Si(110) with a SiO$_{2}$ interlayer beneath HfO$_{2}$, Si dangling bond (backed by three Si, a centre of the Pb family) near the interface, in the silicon, 0.9 Å away from interface 1 with SiO$_{2}$, top (110) face by r2SCAN meta-GGA (remark: one site in one model; one charge is only metastable; the same calculation in HSE06 failed its lab check) => 0/-1 CTL with respect to the VBM of Si 1.00 eV